First-principles data

P21/c monoclinic phase of Hf₀.₅Zr₀.₅O₂ with Ca dopants on 3.12% of cation sites and W co-dopants on 3.12%, cell and ions relaxed to zero stress, single Hf₁₅Zr₁₅CaWO₆₄ SQS cell / r2SCAN meta-GGA (remark: not checked against measurements) / energy difference from the polar Pca2_1 phase, E − E(Pca2_1) -48.4 meV per formula unit
P21/c monoclinic phase of HfO₂ with Y dopants on 6.25% of cation sites and Mo co-dopants on 3.12%, cell and ions relaxed to zero stress, single Hf₂₉Y₂MoO₆₄ SQS cell / DFT (PBEsol) (remark: not checked against measurements) / energy difference from the polar Pca2_1 phase, E − E(Pca2_1) -52.0 meV per formula unit
Ti-doped tetragonal Hf₀.₇₅Zr₀.₂₅O₂ (P42/nmc) with 6.25% of the cation sites substituted, cell and ions relaxed to zero stress, single Hf₂₃Zr₇Ti₂O₆₄ SQS cell / HSE06 on r2SCAN+rVV10 geometries (remark: the same calculation in r2SCAN+rVV10 missed its lab check) / energy difference from the polar Pca2_1 phase, E − E(Pca2_1) 43.9 meV per formula unit
antipolar orthorhombic (Pbca) ZrO2 with Se on 6.25% of the anion sites, Zr₃₂O₆₀Se₄ supercell, cell shape and volume relaxed to zero stress / r2SCAN meta-GGA (remark: not checked against measurements) / energy difference from the polar Pca2_1 phase, E − E(Pca2_1) 3.2 meV per formula unit
tetragonal (P42/nmc) Hf0.5Zr0.5O2 with Sc on 3.12% of the cation sites and F on 1.56% of the anion sites, stress-free, one quasi-random Zr16Hf15ScO63F cell / HSE06 on r2SCAN+rVV10 geometries (remark: the same calculation in r2SCAN+rVV10 missed its lab check) / energy difference from the polar Pca2_1 phase, E − E(Pca2_1) 57.3 meV per formula unit
P21/c monoclinic phase of Hf₀.₅Zr₀.₅O₂ with Sc dopants on 12.5% of cation sites and Mo co-dopants on 6.25%, cell and ions relaxed to zero stress, single Hf₁₃Zr₁₃Sc₄Mo₂O₆₄ SQS cell / HSE06 on r2SCAN+rVV10 geometries (remark: not checked against measurements) / energy difference from the polar Pca2_1 phase, E − E(Pca2_1) -60.8 meV per formula unit
non-polar orthorhombic (Pbcn) HfO2 with Ba on 3.12% of the cation sites and Mo on 3.12% of the cation sites, stress-free, one quasi-random Hf30BaMoO64 cell / r2SCAN meta-GGA (remark: not checked against measurements) / energy difference from the polar Pca2_1 phase, E − E(Pca2_1) -8.7 meV per formula unit
P21/c monoclinic phase of Hf₀.₇₅Zr₀.₂₅O₂ with Sc dopants at 6.25% of cation sites and charge-neutralizing O vacancies at 1.56% of sites, cell and ions relaxed to zero stress, single Hf₂₃Zr₇Sc₂O₆₃ SQS cell / DFT (PBEsol) (remark: not checked against measurements) / energy difference from the polar Pca2_1 phase, E − E(Pca2_1) -58.0 meV per formula unit